First-principles data

r2SCAN gives Ca4TaN4 (space group P-1) a √⟨u_a²⟩ of N at 298 K of 0.092 angstrom, a square root of the b-axis mean-square displacement of N at 298 K of 0.092 angstrom and a root-mean-square displacement of nitrogen along the c axis at 298 K of 0.090 angstrom.
r2SCAN gives CsNi(CN)2Cl (space group I4/mmm) a root-mean-square displacement of nitrogen along the c axis at 298 K of 0.172 angstrom, a square root of the mean-square displacement (MSD) of N along an axis normal to c at 298 K of 0.124 angstrom, a root-mean-square displacement of chlorine along the c axis at 298 K of 0.139 angstrom and a square root of the mean-square displacement (MSD) of Cl along an axis normal to c at 298 K of 0.157 angstrom.
r2SCAN gives Nb2CP (space group P63/mmc) a root-mean-square displacement of niobium along the c axis at 298 K of 0.050 angstrom, a square root of the mean-square displacement (MSD) of Nb along an axis normal to c at 298 K of 0.054 angstrom, a root-mean-square displacement of carbon along the c axis at 298 K of 0.065 angstrom, a square root of the mean-square displacement (MSD) of C along an axis normal to c at 298 K of 0.061 angstrom, a root-mean-square displacement of phosphorus along the c axis at 298 K of 0.054 angstrom and a square root of the mean-square displacement (MSD) of P along an axis normal to c at 298 K of 0.059 angstrom.
r2SCAN predicts that Zn3Al2S6 (space group R3) has a root-mean-square displacement of zinc along the c axis at 298 K of 0.111 angstrom, a square root of the mean-square displacement (MSD) of Zn along an axis normal to c at 298 K of 0.106 angstrom, a root-mean-square displacement of aluminum along the c axis at 298 K of 0.093 angstrom, a square root of the mean-square displacement (MSD) of Al along an axis normal to c at 298 K of 0.096 angstrom, a root-mean-square displacement of sulfur along the c axis at 298 K of 0.097 angstrom and a square root of the mean-square displacement (MSD) of S along an axis normal to c at 298 K of 0.098 angstrom.